Calculated properties

Compound & System & Theory & Remark & Result \\
\hline
α-cristobalite SiO2(101) with 4.9 single silanols per nm² & O atom (in C9H17HfN2O3; bonded to 2 O) of the adsorbed product of the step O-Hf(C5H5)(NMe2)2* + O3 → O-Hf(NMe2)2(C5H5O3)* (earlier: HfCp(NMe2)3 binds at O-H and loses NMe2 as HNMe2), coverage 0.61 per nm² & r2SCAN on r2SCAN+rVV10 geometries & the product may have lower forms & Bader charge of O (ground state) -0.06 e \\
(1̄11)-oriented monoclinic HfO₂ after surface hydroxylation (2.3 × 10¹⁴ terminal and 2.3 × 10¹⁴ bridging OH groups/cm²) & surface O atom (bonded to 2 Hf, and to Al of the adsorbate; accepting an H bond from O; 0.6 Å below the adsorbate-free surface's top heavy atom) beside intact adsorbed AlEt3, 0.76 nm⁻² coverage & r2SCAN on r2SCAN+rVV10 geometries & a bond of the surface opens & Bader charge of O (ground state) -1.45 e; Bader charge of O (with the core hole, counting its charge) -0.87 e \\
hydroxylated α-Al₂O₃(0001) termination with 15.3 μ-OH/nm² & surface O atom (bonded to H and 2 Al, and to Si of the adsorbate; donating 2 H bonds to O; 0.1 Å above the adsorbate-free surface's top heavy atom) beside intact adsorbed SiH2, 0.73 nm⁻² coverage & r2SCAN on r2SCAN+rVV10 geometries & - & Bader charge of O (ground state) -1.58 e; Bader charge of O (with the core hole, counting its charge) -1.00 e \\